Calculated properties

formula & case & functional & remark & principal ²⁷Al hyperfine value (smallest in size) [MHz] & principal ²⁷Al hyperfine value (middle in size) [MHz] & principal ²⁷Al hyperfine value (largest in size) [MHz] \\
\hline
AlN & Ag dopant on an Al site, charge 0, spin 1, about C1 symmetry, nucleus: Al with 4 N at 1.88 to 1.90 Å, 4.6 Å from the atom with the most spin & hybrid DFT (HSE06) & the isotropic part lacks core polarization & -7.57 & -8.48 & -8.77 \\